Simulation summary

Formula  Space group  System  Method  Remark  Average electron effective mass [m_e]  expt.
Al2MgGeO6  C2/c  -  GGA-PBEsol  -  0.42  -
RhSbO4  P21/c  -  r²SCAN  -  0.99  -
MnFrBr3  P63/mmc  -  LDA+U  not the ground state  1.22  -
Ga2CdSiAs4  I-42m  -  GGA-PBEsol  -  0.03  -
Hg3BeS4  P-43m  -  MGGAC  -  0.17  -
Ga2CdZnCu2S6  P1  -  r²SCAN  -  0.16  -
BiCdBaF  P4/nmm  -  HISS+SOC  -  0.21  -
MgHg3S4  P-43m  -  HSE  -  0.13  -
MgBrAt  C2/m  nanosheet, 1 layer thick  LDA (VWN)  -  0.24  -
silicon phosphide  R3m  nanosheet, 1 layer thick  PBEsol+D3(BJ)  doubtful  0.24  -
fluorite-type magnesium fluoride  -  -  rSCAN  -  0.50  -
Al5InSb2As4  Pm  -  TPSS  -  0.14  -
CdMgSSe  Cm  -  GGA-PBEsol  -  0.16  -
Cd2Hg2SiGeSe8  C2  -  GGA-PBEsol  -  0.10  -
Sn2HfS4Se2  C2/m  nanosheet, 3L  r2SCAN+rVV10  -  0.62  -
BiGa2Ni4ZrHf3Sb  C2  -  r²SCAN  doubtful  0.58  -
indium monosulfide  R-3m  nanosheet, 2L  rVV10  -  0.20  -
TlY2RbS4  P-6m2  -  HISS  doubtful  1.71  -
InMnLa3S7  P63  -  r2SCAN+rVV10  not the ground state  1.68  -
ordered HfS0.2Se1.8  Cm  nanosheet, 1 layer thick  r2SCAN+D3(BJ)  doubtful  0.38  -
SnPb2Li4GeS4Se4  P2  -  GGA-PBEsol  doubtful  0.44  -
ReTe2  P-1  sheet, 2 layers  HSE06+D3  -  0.99  -
GaAlZn2Ag2Se6  P1  -  r2SCAN+SOC  -  0.12  -
Ba4SbTe2Cl  I4/mmm  -  r2SCAN+D3(BJ)-ATM  doubtful  0.39  -
Mg2Sn3GeO6  Cm  -  r²SCAN  -  0.56  -
ZrHf2SeS5  Cm  -  HSE06+D3(BJ)  doubtful  0.60  -
BiBaK  P63/mmc  -  r2SCAN+SOC  doubtful: the gap is so narrow that the bands may be inverted  0.10  -
α-PbO2-type tin dioxide  -  -  r²SCAN  -  0.21  SnO2 (P42/mnm): electron mass = 0.3 m_e (density-of-states)
Cu2ScYO2TeSe  Imm2  -  GGA-PBEsol  -  1.27  -
MoWTa2O11  R3m  nanosheet, 1 layer thick  r2SCAN+rVV10  -  0.63  -
Ge3ZnO4  Pm  -  rVV10  -  0.56  -
In2TlRbCl4  P2/m  -  HSE  doubtful  0.42  -